Simulation summary

At the r²SCAN level, ordered Ba₁.₅Sr₂.₅CaZn (Imm2) shows an average bond length from Sr to its 5 closest atoms of 3.870 angstrom.